PBEsol predicts that rhombohedral GaAl₃O₆ [R3] (under uniaxial strain of +1% in the [112̄0] direction) has a CBM effective mass of 0.37 m₀.